## Hf₂Pt₃ (space group I4/mmm)
DFT-PBEsol results
mean atomic volume: 17.3 Å³/atom

## Fe₃Sn (space group P6₃/mmc), Pt(Fe) center, 1 in every 18 substituted
DFT-HSE06 results
mean density of states in a window of roughly ±0.4 eV centred on EF: 0.326 states/eV per atom
spin polarization near the Fermi level: -26.25 %
net spin magnetization integrated over the cell: 47.67 μB
maximum site-projected spin moment: 3.041 μB

## Ru₂Co (space group P-3m1), (0001) face, slab thickness = 18.9 Å
HISS results
mean density of states in a window of roughly ±0.2 eV centred on EF: 0.427 states/eV per atom
spin polarization near the Fermi level: -13.58 %
maximum site-projected spin moment: 2.181 μB

## Zr₈NO₂ (space group P-3m1), (10-10) face, slab thickness = 17.5 Å
HSE03 results
mean density of states in a window of roughly ±0.2 eV centred on EF: 0.629 states/eV per atom